Task: estimate the QSGW result for COS in R3m.
Answer: calculated band-gap energy 9.38 eV

Task: estimate the r2SCAN meta-GGA result for Mo3VS7Se in P3m1 (at the lattice parameters of NbMo3S7Se).
Answer: density of states N(E) averaged over approximately E_F ± 0.4 eV 0.117 states/eV per atom, spin polarisation in the vicinity of the Fermi level -36.02 % and largest local magnetic moment (spin contribution) 0.987 Bohr magnetons